With r2SCAN+rVV10, we obtain for a surface Si atom (bonded to 4 Ni and Si, and to Si of the adsorbate; 0.1 Å above the adsorbate-free surface's top heavy atom) beside intact adsorbed SiHCl3 on clean NiSi(010) surface (indexed in Pnma with b as the shortest axis) (θ = 0.89 nm⁻²) (remark: the thin slab distorts; the surface is metastable, as it has a lower form; at best metastable, as a reacted form is lower) a d_min(Si–Ni) of 2.28 Å, a longest Si–Ni bond of 2.44 Å, a d(Si–Si) of 2.49 Å and a d(Si_surf–Si_ads) of 2.38 Å.